Bi2Fe2Rb (I4/mmm, tetragonal), AFM, alternating (110) planes; PW91; calculated band gap 0.00 eV
Li2F (P-3m1, trigonal); PBE+SOC; calculated band gap 0.00 eV
cotunnite (PbCl2) (Pnma), +4.5% biaxial strain in the (001) plane; PBE0@PBE; calculated band gap 5.36 eV [measured: unstrained PbCl2 (orthorhombic, Pnma): band gap = 4.88 eV (298 K)]
SnPdCoTi (F-43m, cubic), under 15 GPa; SCAN; calculated band gap 0.00 eV